compound  system  method  remark  transition-state energy (relative to the separated reactants) [eV]  reverse barrier [eV]
α-cristobalite SiO2(101) with single silanols (one OH per surface Si) at 4.9 per nm²  reaction O-AlEt2* + O3 → O-AlEt(OOOEt)* (oxidant's insertion; following O-H* + AlEt3 → O-AlEt2* + C2H6; the grafted Al is bonded to one O and one OH of the surface), 1.63 nm² surface cell  r2SCAN+rVV10  not checked against measurements; a barrierless path may exist; a lower path may exist; a spin crossing wasn't calculated; its electronic state is in doubt; one determinant describes ozone poorly  -1.38  2.55